DFT results

trigonal ordered Ge0.25Si0.75C (P3m1), +1.5% uniaxial strain parallel to [0001] / PET-OMat-S+D3(BJ) (machine-learned potential) / atomic volume: 10.8 A^3/atom
tetragonal indium(II) selenide (I4/mcm) / DFT-PBEsol / atomic volume: 26.5 A^3/atom
tetragonal ZnCuO2 (P4mm) / r2SCAN+rVV10 / atomic volume: 11.4 A^3/atom
monoclinic ordered ReS1.5Se0.5 (Pm) / vdW-DF2 / atomic volume: 20.7 A^3/atom